Simulation summary

Task: estimate the LDA result for Co1 Ir1 Lu2 in P4/mmm.
Answer: average volume per atom 16.9 A^3/atom

Q: What does r2SCAN+rVV10 give for Cu1 In2 Ni2 in P3m1?
A: The ΔE_f is -0.06 eV/atom.